DFT results

Within r2SCAN+rVV10, NH2 on the rutile SnO2(110) facet, hydroxylated with 4.7 terminal and 4.7 bridging OH per nm² (molecular adsorption, coverage 0.78 nm⁻²) (remark: at best metastable, as a reacted form is lower in r2SCAN+rVV10) is found to have a highest-frequency harmonic mode of the adsorbate of 3499 cm⁻¹.